Within PBEsol+SOC, the Sc<sub>Al</sub> defect in C11b Cr<sub>2</sub>Al (No. 139) (1 in 9) is found to have a D(E) averaged from about 0.4 eV below to about 0.4 eV above E<sub>F</sub> of 0.797 states/eV per atom.
tetragonal Ti-Nb-Mn compound TiNb<sub>2</sub>Mn<sub>3</sub> (No. 123) was studied in GGA-PBEsol, where its bulk modulus K equals 222 GPa.
Within rev-vdW-DF2, the (10-10) surface plane of hexagonal Yb-Cu-Bi compound YbCuBi (No. 186) (15.9 Å film) is found to have a vacuum work function of 4.23 eV.
tetragonal Sn<sub>2</sub>Ge<sub>5</sub>Si<sub>5</sub> (No. 115) was studied in r²SCAN, where its lattice parameter a equals 4.045 Å and its c lattice constant equals 17.21 Å.